Calculations on the (100) CoNbO₄ surface (space group C2/m, no. 12) (11.5 Å thick film) with BLYP (remark: doubtful: the cells may differ in a second way, such as a distortion that only some of them made, so their differences needn't come from the stated change) yield an ionisation energy of 6.59 eV.